Calculated properties

1. CuPt5(010) surface in Cmmm, no. 65, 11.6 Å thick film: DFT (PBEsol) DOS within ~0.2 eV of EF 1.119 states/eV per atom
2. Pd5ZrCa4(101) surface in P4/mmm, no. 123, 10.1 Å thick film: r2SCAN+D3(BJ)-ATM DOS within ~0.2 eV of EF 0.611 states/eV per atom
3. In2PdLa(001) surface in Cmcm, no. 63, 18.7 Å thick film: mBEEF DOS within ~0.2 eV of EF 0.570 states/eV per atom
4. Ru2NiCuAl4 in I4mm, (100) surface, 8.0 Å film: r2SCAN+rVV10 DOS within ~0.2 eV of EF 0.506 states/eV per atom
5. In2Ni6C(111) surface in Fm-3m, no. 225, 13.0 Å thick film: HISS DOS within ~0.2 eV of EF 0.387 states/eV per atom
6. Ru3NbTi2(110) surface in P4/mmm, no. 123, 8.7 Å thick film: DFT (r2SCAN) DOS within ~0.2 eV of EF 0.610 states/eV per atom
7. In2ZnLaMg(100) surface in I-4m2, no. 119, 9.0 Å thick film: r2SCAN+rVV10 DOS within ~0.2 eV of EF 0.597 states/eV per atom
8. Pd3Pt4(010) surface in Immm, no. 71, 5.9 Å thick film: r2SCAN+SOC DOS within ~0.2 eV of EF 1.690 states/eV per atom
9. PtFe3(0001) surface in R-3m, no. 166, 4.3 Å thick film: DFT (PBEsol) DOS within ~0.2 eV of EF 0.833 states/eV per atom, spin polarisation near the Fermi level -49.37 %, maximum local spin moment 2.958 Bohr magnetons
10. ZnTi2Zr3(110) surface in P4/mmm, no. 123, 6.4 Å thick film: DFT (PBEsol) (remark: doubtful) DOS within ~0.2 eV of EF 1.522 states/eV per atom
11. AlAg(100) surface in P4/nmm, no. 129, 7.1 Å thick film: DFT (PBEsol) (remark: doubtful) DOS within ~0.2 eV of EF 0.385 states/eV per atom
12. InAu2La in P63/mmc, no. 194: BEEF-vdW DOS within ~0.2 eV of EF 0.671 states/eV per atom
13. GaIr2CaSi, (100) slab, ca. 8 Å thick, in the ordered crystal's own setting, outermost Ca sites occupied by Eu: DFT (PBEsol) DOS within ~0.2 eV of EF 0.865 states/eV per atom, spin polarisation near the Fermi level 49.84 %, maximum local spin moment 6.750 Bohr magnetons
14. Zr4NS in I41md, (110) surface, 8.4 Å film: optB86b-vdW DOS within ~0.2 eV of EF 0.983 states/eV per atom
15. NdRh2B2C in I4/mmm: rMS-RPBEl DOS within ~0.2 eV of EF 0.531 states/eV per atom, spin polarisation near the Fermi level 43.13 %, maximum local spin moment 2.695 Bohr magnetons
16. Ru2MoNb3(100) surface in Cmmm, no. 65, 8.9 Å thick film: DFT (r2SCAN) DOS within ~0.2 eV of EF 0.816 states/eV per atom